DFT results

When tungstenite (tungsten(IV) sulfide) (P63/mmc) (shear strain of +2.25% between the [0001] and [1-100] directions) is calculated with HSE06+D3, the lowest optical phonon at the zone centre (negative if imaginary) is 20.03 cm⁻¹.
We ran PBEsol on Ta2TiIr (Fm-3m) and found that its lowest optical phonon at the zone centre (negative if imaginary) is 152.6 cm⁻¹.
We ran r2SCAN+D3(BJ) on ZrSnPt3Se10 (P3m1) (at 6 GPa) and found that its lowest optical phonon at the zone centre (negative if imaginary) is 27.83 cm⁻¹.
We ran PBEsol on CsCl-type H4NF and found that its lowest optical phonon at the zone centre (negative if imaginary) is 240.3 cm⁻¹.
When Zn4S3Se (P-4m2) (at 8 GPa) is calculated with Stillinger-Weber (force field), the lowest optical phonon at the zone centre (negative if imaginary) is 95.38 cm⁻¹.
We ran HSE12 on Ti4WCo3 (P4/mmm) and found that its lowest optical phonon at the zone centre (negative if imaginary) is 82.43 cm⁻¹.
We ran PBEsol on KIrTe2 (P-3m1) and found that its lowest optical phonon at the zone centre (negative if imaginary) is 89.60 cm⁻¹.
We ran WC on Li5Pt (P4/mmm) and found that its lowest optical phonon at the zone centre (negative if imaginary) is 111.8 cm⁻¹.